Computed values

- double perovskite Cs2AgAsBr6: r2SCAN+rVV10 electron effective mass 0.27 electron masses
- SbSeI (space group P3m1): r2SCAN+rVV10 electron effective mass 0.99 electron masses
- GaGe3Te (space group R-3m): r2SCAN+D4 electron effective mass 0.12 electron masses
- Cu4SI2 (space group P2_1): r2SCAN+D4 electron effective mass 0.39 electron masses